Computed values

| Compound | Space group | System | Method | Formation energy [eV per atom] |
|---|---|---|---|---|
| tetragonal TiTcAl6 | P4/mmm | - | DFT-r2SCAN | -0.44 |
| rhombohedral Fr3Sb2Cl9 | R3m | - | r2SCAN+rVV10 | -1.68 |
| triclinic Mg2V3N5 | P-1 | no spin | DFT-r2SCAN | -1.13 |
| hexagonal ZrVS2 | P63/mmc | - | DFT-r2SCAN | -1.56 |